Computed values

r2SCAN predicts that hexagonal LaAuSi (space group P63/mmc) has a net magnetization of 0.00 μB per atom.